Calculated properties

optB86b-vdW gives a (110) slab of HfTiAg₂ (P4mm) (9.4 Å slab) (remark: doubtful: it includes the strain energy of another functional's geometry) a surface formation energy of 1.84 J/m2.
DFT-HSE06 gives a neutral vacancy on the P sublattice (site 5 of 5) in In₄Ga₂P₅As (Pm) (calculated in a cell of 24 atoms) a calculated maximum bandgap in the neighbourhood of the Fermi energy of 0.533 eV and a calculated energy separation between the highest filled and lowest empty states of 0.000 eV.
DFT-HSE06 predicts that a (10-10) slab of MoPt₅ (P-62m) (8.3 Å slab) has a work function of 5.41 eV.
PET-OMat-S (machine-learned potential) predicts that a neutral Mg antisite on the Au site in Mg₃Pt₂Au (P4/mmm) (54-atom cell, chemical potentials of the pure elements) has an E_form of 0.89 eV.
DFT-r2SCAN predicts that alpha-chromium has a mean density of states in a window of roughly ±0.2 eV centred on EF of 0.604 states/eV per atom and a ⟨vF⟩ of 5.616 10⁵ m/s.
DFT-PBEsol predicts that a neutral vacancy on the La sublattice in KLaGeS₄ (P2₁) (calculated in a cell of 28 atoms) has a total spin moment per cell of 0.999 μB and a maximum spin magnetic moment on a single atom of 0.098 μB.
HSEsol gives P (P-3m1) a calculated energy gap of 0.00 eV. Experiment gives P (black phosphorus) a band gap of 0.3 eV (multilayer).
HSE12 gives Li₂CuSbS₄ (Pc) a calculated energy gap of 2.42 eV.
rev-vdW-DF2 predicts that substitutional Ni on the W site in hexagonal tungsten mononitride (P-6m2) (on 1 of 18 sublattice sites) has a mean density of states in a window of roughly ±0.4 eV centred on EF of 0.445 states/eV per atom.
DFT-PBEsol predicts that WMo4Rh5 (P4/mmm) has an E_form of -0.20 eV per atom.
r2SCAN+rVV10 gives VZnPt₇ (Imm2) a mean density of states in a window of roughly ±0.4 eV centred on EF of 0.698 states/eV per atom and a mixing energy relative to VZn₈ and VPt₈ in the I4/mmm structure of -120.0 meV per atom.
DFT-r2SCAN predicts that the (010) surface of AgMnO4 (P21/c) (12.5 Å film) has an E_vac − E_CBM of 5.67 eV.
HISS+SOC predicts that a (100) film of K2CdGeSe4 (about 8 Å thick (on the ordered crystal's own axes), with Te for the outermost Se) has an E_vac − E_CBM of 3.40 eV.
r2SCAN+D4 predicts that a neutral vacancy on the Al sublattice in MgGaAlO₄ (C2/m) (calculated in a cell of 42 atoms) has a calculated maximum bandgap in the neighbourhood of the Fermi energy of 3.839 eV and a calculated energy separation between the highest filled and lowest empty states of 0.125 eV.
N12 predicts that a (11-20) slab of RbGaSbH (P3m1) (4.4 Å slab) has an E_vac − E_VBM of 3.50 eV.
HSE12 gives a (100) slab of LaSnSe (P4/nmm) (12.5 Å slab) a calculated energy gap of 0.00 eV.
optB88-vdW predicts that a (010) slab of Ca₃Pt₄Si₂ (C2/m) (8.5 Å slab) (remark: doubtful: it includes the strain energy of another functional's geometry) has a surface formation energy of 1.25 J/m2.
DFT-PBEsol gives a neutral vacancy on the P sublattice (site 4 of 5) in In₅GaP₅Sb (Pmm2) (24-atom cell, chemical potentials of the pure elements) an E_form of 2.48 eV.
DFT-r2SCAN predicts that Nb₄ReMo (P2/m) has a mean density of states in a window of roughly ±0.4 eV centred on EF of 0.597 states/eV per atom.
rev-vdW-DF2 gives Sc₄Se₃Te₃ (C2/m) a V/N of 26.6 Å^3/atom.
PET-OMat-S (machine-learned potential) gives substitutional Fe on the Sn site in Ni₃Sn (P6₃/mmc) (on 1 of 6 sublattice sites) an energy of substitution of 0.94 eV.
DFT-PBEsol gives substitutional Pb on the Cd site in CdTe (cadmium telluride) (on 1 of 16 sublattice sites) an energy of substitution of 0.83 eV.
PET-MAD-S 1.6+D3(BJ) (machine-learned potential) gives CuInSnTe₃Se (P1) a V/N of 30.7 Å^3/atom.
DFT-HSE06 predicts that substitutional Ga on the Si site (next to 4 C) in Sn₂Si₃C₂Ge₃ (I-4m2) (on 1 of 15 sublattice sites) has an energy of substitution of -0.87 eV.
DFT-PBEsol predicts that a (100) slab of PdNi₄Cu₄ (I4/mmm) (7.6 Å slab) has a surface formation energy of 2.12 J/m2.
DFT-r2SCAN gives a (001) slab of CoGa₂Al₆ (Immm) (12.5 Å slab) an average nearest-neighbor distance of 2.428 angstrom, a slab thickness between the outermost nuclei of 10.73 angstrom and a min. internuclear distance of 2.338 angstrom.
r2SCAN+rVV10 predicts that a sheet of In3GaSe4 (Cm) (1 layer) (remark: doubtful: it includes the strain energy of another functional's geometry) has an E_form of -0.59 eV per atom.
DFT-r2SCAN predicts that a (100) slab of RbAgInCl₆ (C2) (3.5 Å slab) has a surface formation energy of 0.15 J/m2.
HSE03 gives BaLa₅Sb₆ (C2/m) a mean density of states in a window of roughly ±0.4 eV centred on EF of 0.434 states/eV per atom.
DFT-HSE06 predicts that Hf₃RhPd₂Al₃ (P-62m) has a mean density of states in a window of roughly ±0.2 eV centred on EF of 0.416 states/eV per atom.
vdW-DF2 gives BaAuSbTe3 (P21/m) (remark: doubtful: the gap is so narrow that the bands may be inverted) a hole effective mass (harmonic mean over directions) of 0.977 m0.
optB86b-vdW predicts that substitutional Ta on the Nb site in Nb₂Ru₆B (Fm-3m) (on 1 of 8 sublattice sites) has a mean density of states in a window of roughly ±0.4 eV centred on EF of 0.737 states/eV per atom.